* ZrScF7 in P4_2nm, anion: F: DFT (r2SCAN) ΔE_hydrolysis (to HF) 0.55 eV per H₂O
* Sn7PdF32 in P4/mmm, anion: F: optB86b-vdW ΔE_hydrolysis (to HF) -1.06 eV per H₂O